Calculated properties

MACE-MPA-0 (machine-learned potential) predicts that BeCu₂SnTe₄ (I4̄, #82) has a formation energy per atom of -0.22 eV per atom.